(2×2)-O_hcp/Ru(0001) at θ_O = 0.25, Si atom (bonded to 4 C) of intact adsorbed SiMe4, adsorption density 0.99 nm⁻² by r2SCAN ΔSCF on r2SCAN+rVV10 geometries (remark: its lab check passed, but had no case like this; the hole is probably overscreened in this small cell) => Si 2p3/2 XPS peak position on a Fermi-referenced binding-energy scale calibrated with one measured line 99.98 eV
α-cristobalite SiO2(101) with 4.9 single silanols per nm², surface Si atom (bonded to 3 O, and to F of the adsorbate; 1.8 Å below the adsorbate-free surface's top heavy atom) beside reacted GeF4 (split into F3GeHO (with OH from the slab, with no bond to the surface) and F (on Si)), coverage 0.61 per nm² by PBEsol ΔSCF on r2SCAN+rVV10 geometries (remark: its lab check passed, but had no case like this; other products may be lower) => binding energy Eb of the silicon 2p3/2 level with respect to the vacuum level of the surface without adsorbates (calibrated to one measured line) 108.84 eV, Si 2p3/2 BE shift from the substrate signal 0.43 eV
Si(111) with a full monolayer of H, one bound to each top Si atom, surface Si atom (bonded to 3 Si, and to Hf of the adsorbate; 0.2 Å above the adsorbate-free surface's top heavy atom) beside the adsorbed product of the step Si-H* + Hf(NEtMe)4 → Si-Hf(NEtMe)3* + HNEtMe, adsorption density 0.87 nm⁻² by r2SCAN ΔSCF on r2SCAN+rVV10 geometries (remark: its lab check passed, but had no case like this; the product may have lower forms) => binding energy Eb of the silicon 2p3/2 level with respect to the vacuum level of the surface without adsorbates (calibrated to one measured line) 103.61 eV, Si 2p3/2 BE shift from the substrate signal -0.39 eV, initial-state contribution to the substrate-referenced silicon 2p3/2 binding-energy shift -0.40 eV, final-state contribution to the Si 2p3/2 core-level shift relative to the substrate peak 0.01 eV
bare (010) surface of NiSi (space group Pnma, b < a and b < c), surface Si atom (bonded to 4 Ni and Si, and to O of the adsorbate; level with the adsorbate-free surface's top heavy atom) beside intact adsorbed EtCOOH, adsorption density 0.89 nm⁻² by r2SCAN ΔSCF on r2SCAN+rVV10 geometries (remark: its lab check passed, but had no case like this; the thin slab distorts; the surface is metastable, as it has a lower form; at best metastable, as a reacted form is lower; a bond of the surface opens) => Si 2p3/2 XPS peak position on a Fermi-referenced binding-energy scale calibrated with one measured line 99.71 eV, Si 2p3/2 BE shift from the substrate signal 0.15 eV, initial-state contribution to the substrate-referenced silicon 2p3/2 binding-energy shift 0.01 eV, final-state contribution to the Si 2p3/2 core-level shift relative to the substrate peak 0.14 eV